(101)-oriented alpha-cristobalite SiO2 with 4.9 Q3 Si-OH surface sites per nm², band of the O-H stretch of weakly hydrogen-bonded OH bonded to Si (2 modes per cell) at the reacting site after the step O-MoCl4* + SiH4 → O-MoHCl3* + SiH3Cl (earlier: MoCl5 binds at O-H and loses Cl as HCl), lateral cell size 1.6 nm²
functional: PBEsol
remark: not checked against measurements; the product may have lower forms
IR intensity per cell with the field normal to the surface: 240 km/mol